Calculated properties

[MACE-MPA-0 (machine-learned potential)] NaMnVF6 in P312: elastic constant C44 = 13.03 GPa, Poisson's ratio (Voigt–Reuss–Hill average) = 0.298, polycrystalline P-wave velocity = 4.546 km/s, isotropic aggregate VS = 2.440 km/s, Debye temperature derived from elastic moduli = 330.9 K
[rev-vdW-DF2] SiSb4Se7 in P-3m1: elastic constant C44 = 28.28 GPa, Poisson's ratio (Voigt–Reuss–Hill average) = 0.228